First-principles data

the gas-phase dissociation InMe3(NMe3)⁺ → InMe2(NMe3) + CH3⁺ | ωB97M-V//ωB97X-D3(BJ) (remark: not checked against measurements) | dissociation energy at 0 K: 5.23 eV
beta-Si<sub>3</sub>N<sub>4</sub>, native N interstitial (N<sub>i</sub>), spin magnetic moments of 1 and 0 μB in charge states 0 and -1, respectively, metastable in charge state -1 | HSE06 (remark: such energies were too low in their lab check) | vertical emission energy if radiative (electron capture at charge 0): 1.96 eV | vertical photoionization energy (electron release from charge -1): 3.92 eV | vertical emission energy if radiative (hole capture at charge -1): 1.85 eV | vertical photoionization energy (hole release from charge 0): 3.81 eV
Si–Si bond breaking by F⁻ attack on SiH<sub>2</sub>(SiH<sub>3</sub>)-SiH<sub>3</sub> in water (cluster model for Si), 1 further explicit water, etchant at 1 mol/L, associative path | ωB97M-V/SMD//B3LYP-D4 (remark: this method missed its lab check; no saddle was found, so a constrained structure stands in for it; with so few waters the separated reactants lie too high, so the etchant seems too reactive) | electronic energy of the third transition state relative to the separated reactants (Si-O forms): 21.3 kJ/mol
BaTiO3 (P4mm), tetragonal perovskite structure, in tension along [100], other stresses relaxed | r2SCAN (remark: in r2SCAN the structure is unstable, or nearly so, even before it's strained) | transverse strain (perpendicular to the load and to [010], at 1% tensile strain): -0.5 % | transverse strain (perpendicular to the load and to [010], at 2.5% tensile strain): -1.2 % | transverse strain (perpendicular to the load and to [010], at 5% tensile strain): -2.1 % | transverse strain (perpendicular to the load and to [010], at 7.5% tensile strain): -2.8 % | transverse strain (perpendicular to the load and to [010], at 10% tensile strain): -3.3 % | transverse strain (perpendicular to the load and to [010], at 12.5% tensile strain): -3.8 %
gas-phase protolysis Mo(CH2CHCH2)Cp(CO)2 + HI → MoCpI(CO)2 + CH3CHCH2 | PBE0-D3(BJ)//ωB97X-D3(BJ) (remark: the same calculation in ωB97M-V missed its lab check on activation energies; DFT didn't confirm the whole path; part of the path wasn't followed, so the barrier may be higher) | transition-state enthalpy at 298 K (relative to the separated reactants, singlet path): 40.5 kJ/mol
clean (111) surface of platinum, reaction HfCp2Cl2 → C10H9Cl2Hf* + H* (by C-H scission; HfCp2Cl2 = dichlorobis(cyclopentadienyl)hafnium), 1.07 nm² surface unit cell, gas-phase pressure of 10 Pa | transition-state theory on r2SCAN+rVV10 (remark: this method missed its lab check on sticking probabilities; a lower path may exist; a lower, reacted state exists; assumes that the H is carried off; its electronic state is in doubt; with estimated vibrations) | log10 of the net rate per site in s⁻¹, ignoring competing reactions (150 °C): 4.1 | log10 of the net rate per site in s⁻¹, ignoring competing reactions (250 °C): 4.1 | log10 of the net rate per site in s⁻¹, ignoring competing reactions (350 °C): 4.0 | log10 of the net rate per site in s⁻¹, ignoring competing reactions (450 °C): 4.0
gas-phase reaction Ni(dmamp)2 → Ni(dmamp) + dmamp, dmamp: 1-dimethylamino-2-methyl-2-propoxo | a collision-limit estimate on PBE0-D3(BJ) (remark: not checked against measurements; a ground state's spin is unsure) | log10 of an upper bound on the high-pressure rate constant in s⁻¹ (200 °C): -22.6 | log10 of an upper bound on the high-pressure rate constant in s⁻¹ (300 °C): -14.6 | log10 of an upper bound on the high-pressure rate constant in s⁻¹ (400 °C): -9.0
a-In–Ga–Zn–O with cation ratio In:Ga:Zn = 3:1:1, O atom (bonded to 4 In; 3.93 Å from the defect) at interstitial H (charge -1; as H on metal; nearest metals In at 1.8 Å, In at 2.2 Å, Ga at 2.9 Å, In at 3.0 Å and Zn at 3.7 Å) | HSE06 on r2SCAN geometries (remark: such values missed their lab check; a learned potential made the glass; usually not the lowest form at this charge; includes a lasting rearrangement of the glass) | quadrupole coupling C_Q of ¹⁷O: 1.59 MHz
solid Ca(hmds)2(tmeda), hypothetical molecular crystal, C2/c, primitive cell containing 2 f.u., structure prototype: the Sr analog | r2SCAN+rVV10//rev-vdW-DF2 (remark: the same calculation in rev-vdW-DF2 missed its lab check on differences between like compounds) | static sublimation energy (no vibrations): 161.4 kJ/mol | sublimation enthalpy at 298 K (estimated as the static energy minus 2RT): 156.4 kJ/mol
zinc blende SiGe, C-vacancy pair (CSi–VSi), an ordered alloy, charge -1, spin 1/2, about Cs symmetry, nucleus: Si with 4 Ge at 2.39 to 2.50 Å, 4.29 Å from the atom with the most spin, mean of 2 alike | HSE06 (remark: the ground state is unsure; may be spin-contaminated; rough, as it's sensitive to the k-mesh; the isotropic part lacks core polarization) | principal ²⁹Si hyperfine value (smallest in size): 7.85 MHz | principal ²⁹Si hyperfine value (middle in size): 9.12 MHz | principal ²⁹Si hyperfine value (largest in size): 15.9 MHz
0.25 ML O(fcc)/Ir(111)-(2×2), Cl atom (in Cl4Ta; bonded to Ta) of reacted TaCl5 (split into Cl4Ta (on Ir and O) and Cl (on Ir)), surface coverage 0.98 nm⁻² | r2SCAN ΔSCF on r2SCAN+rVV10 geometries (remark: not checked against measurements; other products may be lower) | core-level Cl 2p3/2 binding-energy shift (relative to Cl bonded to Ta in gaseous TaCl5, the mean over its unlike such atoms, after adding the adsorbate-free surface's work function): -2.35 eV | initial-state part of the Cl 2p3/2 shift (relative to Cl bonded to Ta in gaseous TaCl5, the mean over its unlike such atoms, after adding the adsorbate-free surface's work function): -0.53 eV | final-state (screening) part of the Cl 2p3/2 shift (relative to Cl bonded to Ta in gaseous TaCl5, the mean over its unlike such atoms, after adding the adsorbate-free surface's work function): -1.82 eV
Ge(100)-(2×1), with one H on each dimer atom, etch step (*Ge)2(*GeH)GeH + HCl(g) → (*Ge)2(*GeH)GeCl + H2(g) (HCl replacing H), 1.28 nm² cell | rev-vdW-DF2//r2SCAN+rVV10 (remark: r2SCAN+rVV10 missed its lab check on barriers) | activation barrier (from the adsorbed state): 1.01 eV | transition-state energy (relative to the separated reactants): 0.81 eV | reverse barrier (from the adsorbed products): 1.61 eV | overall barrier (largest rise from any state to a later one, desorption included): 1.01 eV
ZnO (wurtzite), Be content 8.33% of cation sites, (0001) thin film under -3% biaxial strain, one quasirandom Zn<sub>44</sub>Be<sub>4</sub>O<sub>48</sub> supercell | PBEsol (remark: not checked against measurements) | longitudinal sound speed along c at open circuit: 7.10 km/s
aqueous reaction Si(NHSiH<sub>3</sub>)(OH)<sub>2</sub>-NHSiH<sub>3</sub> + OH⁻ (Si–N scission, SiN_x cluster model), 3 additional explicit H₂O, etchant at 1 mol L⁻¹, alternative pathway (associative) rather than the lowest found | ωB97M-V/SMD//B3LYP-D4 (remark: this method missed its lab check; ωB97M-V's Si-N barriers are far below those from measured etch rates) | Gibbs energy barrier at 25 °C (largest rise from the reactants or any minimum reached first): 69.1 kJ/mol
hydroxylated α-Al2O3(0001), with 15.3 bridging OH per nm², band of the bend of OH bonded to two Al and Mo (mixed with the bend of OH bonded to two Al; the highest in wavenumber of 4 such; one mode per cell) at the reacting site after the step O-H* + MoOCl4 → O-MoOCl3* + HCl, 1.4 nm² cell | r2SCAN+rVV10 (remark: such values missed their lab check in r2SCAN+rVV10; the product may have lower forms) | harmonic wavenumber: 1147 cm-1 | harmonic wavenumber with D in place of H: 839 cm-1
hydroxylated tetragonal SrTiO3(001), SrO-ended, with 3.3 OH that bridge two Sr and 3.3 lattice OH per nm², surface Sr atom (bonded to 8 O; 1.6 Å below the surface's top heavy atom; one of 8 alike) | r2SCAN ΔSCF on r2SCAN+rVV10 geometries (remark: its lab check passed, but had no case like this; the real surface's full reconstruction is left out; the surface is metastable, as it has a lower form) | core-level Sr 3d5/2 binding-energy shift (relative to the substrate's own line): 0.60 eV | initial-state part of the Sr 3d5/2 shift (relative to the substrate's own line): 0.36 eV | final-state (screening) part of the Sr 3d5/2 shift (relative to the substrate's own line): 0.24 eV
hydroxylated m-ZrO<sub>2</sub>(-111) slab carrying 4.5 bridging OH per nm², reaction butanal → C4H7O* + H* (as an enolate), simulation cell cross-section 1.33 nm² | HSE06-D3(BJ)//r2SCAN+rVV10 (remark: r2SCAN+rVV10 missed its lab check on barriers) | transition-state energy (relative to the separated reactants): -0.71 eV
aqueous-phase Ge–H bond breaking by F⁻ attack on a Ge(GeH<sub>3</sub>)F<sub>2</sub>–H cluster representing germanium, associative pathway, 3 additional explicit waters, etchant concentration 1 mol/L | r2SCAN-D4/SMD//B3LYP-D4 (remark: this method missed its lab check) | Gibbs energy of the reactant complex relative to the separated reactants (25 °C): 31.1 kJ/mol | Gibbs energy of the first intermediate relative to the separated reactants (adduct, 25 °C): 0.6 kJ/mol | Gibbs energy of the second transition state relative to the separated reactants (Ge-O forms, 25 °C): 53.9 kJ/mol | Gibbs energy of the second intermediate relative to the separated reactants (adduct, 25 °C): 46.9 kJ/mol | Gibbs energy of the third transition state relative to the separated reactants (Ge-H breaks and 3 H transfers, 25 °C): 108.0 kJ/mol | Gibbs energy of the product complex relative to the separated reactants (25 °C): -31.7 kJ/mol
the gas-phase reaction Bi(OMe)3 + NH3 → Bi(NH2)(OMe)2 + MeOH | ωB97M-V//PBE0-D3(BJ) (remark: not checked against measurements) | reaction enthalpy at 298 K: 34.1 kJ/mol | Gibbs energy of reaction at 298 K and 1 bar: 24 kJ/mol | Gibbs energy of reaction at 500 K and 1 bar: 18 kJ/mol | Gibbs energy of reaction at 700 K and 1 bar: 12 kJ/mol
La3Ta2N6 (I4/mmm), r2SCAN structure | HSE06 + Boltzmann transport with a constant mean free path (remark: the same calculation in r2SCAN missed its lab check; so anisotropic that a polycrystal's value can lie far from the mean; numerically unsure, as it hardly conducts in one direction) | apparent carrier density from the size of the mean Hall coefficient at 295 K: 0.654 ×10²² cm⁻³
reaction Mo(CH2CHCH2)Cp(CO)* → MoCp(CO)* + CH2CHCH2* on Mo(111) | harmonic transition-state theory on optB88-vdW//rev-vdW-DF2 (remark: the same calculation in rev-vdW-DF2 missed its lab check on barriers; further bonds break past the saddle) | log10 of the forward rate constant in s⁻¹ (200 °C): 10.3 | log10 of the forward rate constant in s⁻¹ (300 °C): 10.9 | log10 of the forward rate constant in s⁻¹ (400 °C): 11.4 | log10 of the backward rate constant in s⁻¹ (300 °C, per site at unit coverages): 6.8
the reaction CH3C(O)2CHC(CH3)O* + O* → CH3C(O)2CHC(CH2)O* + OH* on Ru(10-15) | optB88-vdW//rev-vdW-DF2 (remark: not checked against measurements) | reaction energy (each species adsorbed separately): -0.26 eV
NH<sub>2</sub> adlayer on the Si-terminated IrSi(011) surface (axes b < a < c), cell cross-section 1.57 nm^2 | rev-vdW-DF2 (remark: the surface itself rearranges) | work function (7.6 per nm²): 3.37 eV | mean Bader charge per adsorbate (7.6 per nm²): -0.66 e | work function (10.2 per nm²): 2.88 eV | mean Bader charge per adsorbate (10.2 per nm²): -0.66 e | work function (12.7 per nm²): 2.66 eV | mean Bader charge per adsorbate (12.7 per nm²): -0.68 e
CH<sub>3</sub>NHCH(ads) → CH<sub>3</sub>NHC(ads) + H(ads) on CoAl(110) with mixed Al/Co termination | harmonic transition-state theory on r2SCAN+rVV10//rev-vdW-DF2 (remark: the same calculation in rev-vdW-DF2 missed its lab check on barriers; the saddle is mainly another motion than the bond's breaking; the slab's lower magnetic state isn't used) | log10 of the forward rate constant in s⁻¹ (200 °C): 9.5 | log10 of the forward rate constant in s⁻¹ (300 °C): 10.2 | log10 of the forward rate constant in s⁻¹ (400 °C): 10.7 | log10 of the backward rate constant in s⁻¹ (300 °C, per site at unit coverages): -1.1